Relaxed structures from a DFT study of Mn on Ga's site next to a vacancy of Ga in GaN (P63mc)

They can include metastable forms, forms that only their symmetry keeps from distorting, and reference structures, such as a clean host or a free molecule. Many lattices were held, and may come from another functional. Learned potentials proposed many of the starting structures, and made any amorphous part.

A supercell with the defect (76 Ga, 1 Mn and 78 N atoms, net moment 1 μB), relaxed in HSE06:
155
Lattice="11.1438 -2.7574 5.1846 -1.592 -8.2721 10.3692 6.3679 -5.5148 -10.3692" pbc="T T T"
N 7.973 -6.445 -8.417
Ga 6.369 -7.351 -7.776
N 4.784 -4.588 -5.866
N 6.37 -7.351 -5.825
N 9.562 -7.349 -5.825
N 12.761 -7.35 -5.825
Ga 6.364 -9.19 -5.183
Ga 9.555 -9.189 -5.184
Ga 4.776 -6.434 -5.196
Ga 7.965 -6.435 -5.196
Ga 11.152 -6.429 -5.184
N 6.357 -9.195 -3.223
N 9.546 -9.192 -3.232
N 12.731 -9.19 -3.228
N 15.91 -9.2 -3.23
N 4.779 -6.431 -3.245
N 7.956 -6.436 -3.243
N 11.136 -6.438 -3.231
N 3.187 -3.679 -3.237
N 6.362 -3.687 -3.232
Ga 4.778 -10.123 -2.595
Ga 7.956 -10.105 -2.588
Ga 11.138 -10.109 -2.59
Ga 14.316 -10.117 -2.591
Ga 6.364 -7.354 -2.589
Ga 9.545 -7.355 -2.591
Ga 12.725 -7.352 -2.591
Ga 15.876 -7.353 -2.625
Ga 4.771 -4.601 -2.589
Ga 7.954 -4.603 -2.588
N 6.282 -12.843 -0.626
N 4.779 -10.217 -0.591
N 7.957 -10.111 -0.648
N 11.142 -10.11 -0.639
N 14.328 -10.111 -0.639
N 3.206 -7.375 -0.644
N 6.356 -7.371 -0.647
N 9.545 -7.356 -0.638
N 12.736 -7.355 -0.638
N 4.773 -4.596 -0.639
N 7.952 -4.603 -0.636
N 11.13 -4.601 -0.634
N 3.175 -1.827 -0.642
Mn 4.778 -11.96 0.005
Ga 14.327 -11.95 0.001
Ga 7.968 -11.916 0.008
Ga 11.138 -11.945 -0.001
Ga 9.549 -9.192 0.015
Ga 12.734 -9.193 0.003
Ga 4.78 -6.444 0.013
Ga 7.946 -6.448 0.016
Ga 11.137 -6.44 0.002
Ga 14.326 -6.427 -0.008
Ga 3.184 -3.68 0.002
Ga 6.364 -3.677 -0.002
Ga 9.542 -3.683 -0.002
Ga 1.58 -0.946 0.012
Ga 3.172 -9.196 0.103
Ga 6.386 -9.194 0.101
N 4.778 -12.176 1.67
N 7.977 -11.946 1.946
N 9.562 -14.704 1.951
N 11.155 -11.953 1.95
N 14.34 -11.957 1.961
N 9.596 -9.199 1.961
N 12.756 -9.198 1.954
N 3.071 -9.138 1.954
N 6.486 -9.136 1.951
N 1.588 -6.406 1.962
N 4.779 -6.426 1.959
N 7.972 -6.406 1.962
N 11.149 -6.438 1.955
N 3.189 -3.673 1.954
N 6.369 -3.67 1.953
N 9.558 -3.666 1.961
Ga 6.414 -12.87 2.559
Ga 9.566 -12.865 2.592
Ga 12.742 -12.865 2.596
Ga 7.945 -10.081 2.589
Ga 11.163 -10.112 2.599
Ga 14.341 -10.116 2.599
Ga 3.196 -7.392 2.583
Ga 6.361 -7.393 2.582
Ga 9.543 -7.361 2.585
Ga 12.738 -7.362 2.59
Ga 1.592 -4.591 2.592
Ga 4.779 -4.606 2.591
Ga 7.959 -4.591 2.588
Ga 11.141 -4.607 2.588
Ga 3.201 -1.846 2.592
Ga 6.374 -1.84 2.588
N 6.36 -12.862 4.502
N 9.554 -12.868 4.543
N 12.743 -12.869 4.536
N 9.556 -7.353 4.547
N 12.745 -7.361 4.544
N 4.781 -4.587 4.549
N 7.973 -4.571 4.548
N 11.146 -4.605 4.544
N 14.417 -15.597 4.559
N 1.572 -10.111 4.554
N 7.982 -10.112 4.553
N 11.163 -10.115 4.553
N 3.18 -7.331 4.555
N 6.376 -7.328 4.552
N 1.589 -4.583 4.552
N 4.778 -10.1 4.81
Ga 12.731 -14.673 5.194
Ga 4.777 -11.984 5.182
Ga 7.962 -11.942 5.176
Ga 11.151 -11.949 5.199
Ga 3.139 -9.158 5.164
Ga 6.418 -9.157 5.164
Ga 9.572 -9.195 5.185
Ga 12.76 -9.206 5.2
Ga 11.15 -6.452 5.183
Ga 1.589 -6.424 5.176
Ga 4.778 -6.43 5.183
Ga 7.968 -6.425 5.178
Ga 6.371 -3.673 5.188
Ga 9.57 -3.7 5.199
N 12.721 -14.702 7.131
N 7.94 -11.955 7.131
N 11.104 -11.956 7.145
N 3.173 -9.186 7.139
N 6.374 -9.186 7.138
N 9.554 -9.19 7.142
N 1.58 -6.433 7.146
N 4.771 -6.431 7.144
N 7.959 -6.432 7.137
N 11.143 -6.423 7.137
Ga -0.013 -7.35 7.736
Ga 9.535 -12.869 7.776
Ga 12.754 -12.838 7.773
Ga 1.591 -10.113 7.769
Ga 4.775 -10.107 7.758
Ga 7.961 -10.114 7.766
Ga 11.158 -10.115 7.765
Ga 3.179 -7.35 7.771
Ga 6.366 -7.35 7.773
Ga 9.553 -7.352 7.768
N 4.772 -10.109 9.722
N 7.955 -10.116 9.726
N 11.144 -10.111 9.73
N 3.16 -7.353 9.728
N 6.363 -7.352 9.733
N 9.55 -7.349 9.725
Ga 9.551 -9.19 10.339
Ga 11.129 -11.95 10.361
Ga 3.183 -9.191 10.366
Ga 6.365 -9.192 10.36
N 11.137 -11.947 12.33
N 6.379 -9.194 12.326
N 9.553 -9.187 12.3
Ga 7.976 -10.105 12.921
